At the RPBE//r²SCAN+rVV10 level, the reaction Y(hfac)2* + F* → YF(hfac)2(g) at the added Y atom (originally bonded to 6 F) on YF3(010) with one added YF3 unit (1.66 nm² cell) (remark: not checked against measurements) shows an energy required for desorption of the etch product of -0.26 eV.

According to rev-vdW-DF2//r²SCAN+rVV10, the reaction In(N2H4)2* + 3 F* → In vacancy + InF3(N2H4)2(g) at a top In atom (originally bonded to 3 O and 3 F) on fluorinated bixbyite In2O3(111), with 3.4 F per nm² (1.78 nm² cell) (remark: not checked against measurements; a state may be metastable) has an energy required for desorption of the etch product of 3.32 eV.

According to r²SCAN+rVV10, the reaction Hf(NH2)* + 3 F* → Hf vacancy + HfF3(NH2)(g) at a top Hf atom (originally bonded to 6 F; already out on the surface, 6.3 Å from its lattice site) on fluorinated monoclinic HfO2(-111) surface at a F coverage of 18.3 nm⁻² (restructured surface, 1.31 nm² supercell) (remark: not checked against measurements; the surface has many rebuilt forms, and lower ones may exist; the surface is metastable, as it has a lower form) has an energy required for desorption of the etch product of 2.88 eV.

At the RPBE//r²SCAN+rVV10 level, the reaction Sc(CH3CN)* + 3 F* → Sc vacancy + ScF3(CH3CN)(g) at a top Sc atom (originally bonded to 5 F) on ScF3(100) at its fivefold site (1.62 nm² cell) (remark: not checked against measurements; includes a rearrangement of the surface; the vacancy's form may be peculiar to r2SCAN+rVV10) shows an energy required for desorption of the etch product of 4.47 eV.

According to ωB97M-V//r²SCAN+rVV10, the reaction Mn(HCOO)2* → Mn vacancy + Mn(HCOO)2(g) at a top Mn atom (originally bonded to 5 Cl) on MnCl2 surface with (10-14) orientation (1.58 nm² supercell) (remark: not checked against measurements) has an energy required for desorption of the etch product of 3.13 eV.

According to ωB97M-V//r²SCAN+rVV10, the reaction Al(NMe3)* + 3 F* → Al vacancy + AlF3(NMe3)(g) at a top Al atom (originally bonded to 3 F and 3 O) on F-terminated α-Al2O3(0001) (10.2 F/nm²) (restructured surface, 1.37 nm² supercell) (remark: not checked against measurements; a state may be metastable; the surface has many rebuilt forms, and lower ones may exist) has an energy required for desorption of the etch product of 4.45 eV.

According to r²SCAN+rVV10, the reaction AgBr* → Ag vacancy + AgBr(g) at a top Ag atom (originally bonded to 4 Cl) on AgCl surface with (100) orientation (1.81 nm² supercell) (remark: not checked against measurements; the whole slab distorted, so it may not be the real surface) has an energy required for desorption of the etch product of 3.10 eV.

At the ωB97M-V//r²SCAN+rVV10 level, the reaction Ni(TMEDA)* + 2 Cl* → NiCl2(TMEDA)(g) (TMEDA = tetramethylethylenediamine) at the added Ni atom (originally bonded to 4 Cl) on NiCl2(10-14) with an extra NiCl2 formula unit (1.44 nm² supercell) (remark: not checked against measurements) shows an energy required for desorption of the etch product of 1.99 eV.

At the rev-vdW-DF2//r²SCAN+rVV10 level, the reaction Li(SCH3)* → Li vacancy + Li(SCH3)(g) at a top Li atom (originally bonded to 5 F) on LiF surface with (100) orientation (1.18 nm² supercell) (remark: not checked against measurements) shows an energy required for desorption of the etch product of 3.07 eV.

According to rev-vdW-DF2//r²SCAN+rVV10, the reaction CuCl(NH3)2* + H* (on O) → Cu vacancy holding 1 H + CuCl(NH3)2(g) at a top Cu atom (originally bonded to 1 O) on clean Cu2O(111) (1.24 nm² supercell) (remark: not checked against measurements; a state may be metastable; another spin state is close in energy; its electronic state is in doubt) has an energy required for desorption of the etch product of 2.75 eV.

At the r²SCAN+rVV10 level, the reaction Mg(CH3COO)* + Cl* → Mg vacancy + MgCl(CH3COO)(g) at a top Mg atom (originally bonded to 5 Cl) on MgCl2 surface with (10-14) orientation (1.56 nm² supercell) (remark: not checked against measurements) shows an energy required for desorption of the etch product of 3.36 eV.

At the ωB97M-V//r²SCAN+rVV10 level, the reaction Sn(SCH3)4* → Sn vacancy + Sn(SCH3)4(g) at a top Sn atom (originally bonded to 6 F) on SnF4 surface with (001) orientation (1.65 nm² supercell) (remark: not checked against measurements; a state may be metastable) shows an energy required for desorption of the etch product of 3.54 eV.